DFT results

| Compound | Symmetry | Theory | Result |
|---|---|---|---|
| trigonal MgHgSeS | P3m1 | HSE | calculated band gap 1.28 eV |
| orthorhombic Sc<sub>2</sub>HgN | Cmcm | the Boltzmann equation for a metal (on r2SCAN's electron-phonon coupling, with PBEsol's spin-orbit correction) | mean free path of electrons at 300 K in r2SCAN, with any correction for spin-orbit coupling 4.9 nm; phonon-limited resistivity at 300 K in r2SCAN, with any correction for spin-orbit coupling 52.67 μΩ cm; resistivity at 300 K of a square wire 8 nm wide in r2SCAN, with any correction for spin-orbit coupling 29.3 μΩ cm; Drude lifetime of the electrons at 300 K in r2SCAN, with any correction for spin-orbit coupling 13.7 fs; ratio of the highest to the lowest resistivity by direction 10.39; phonon-limited resistivity at 300 K along the best direction 23.44 μΩ cm |
| orthorhombic Ni<sub>2</sub>Ru | Immm | r²SCAN | volume 11.7 Å³ per atom |
| Cu2CdSiSeS3 | Pmn21 | r²SCAN | density 4.63 g/cm³; energy above competing phases 17 meV/atom; cohesive energy 3.71 eV/atom |